[r²SCAN] cubic C7 Ti8 [Fm-3m, No. 225]: bulk modulus K = 238 GPa
[r²SCAN] MnPd15PS15 [P1]: heat of formation = -0.48 eV atom⁻¹
[HSE06+D3] orthorhombic Ca1 Cs1 Ga1 Te3 [Cmcm, No. 63]: calculated Eg = 1.41 eV
[OFR2] Ti2PbN [P63/mmc]: mass density = 8.80 g/cm3, electronic density of states at the Fermi level N(EF) = 0.58 per eV per atom